Crystal, Space group, Method, V/N [Å3/atom]
rhombohedral Cs4BeAsP, R3m, MS2, 42
orthorhombic ScPd4ZnGa2, Immm, r2SCAN meta-GGA, 15
rhombohedral ordered Hf1.5Zr0.5IrGa3, R3m, DFT (PBEsol), 16
orthorhombic Ti2TaMoCo12, Fmm2, PET-OMat-S (machine-learned potential), 12
tetragonal NbPd, P4/mmm, DFT (PBEsol), 16
trigonal Ni3Au2CuSn6, P-31m, DFT (PBEsol), 19
rhombohedral ordered InP0.25As0.75, R-3m, DFT (PBEsol), 22
NbWC2, Imm2, PET-OMat-S (machine-learned potential), 11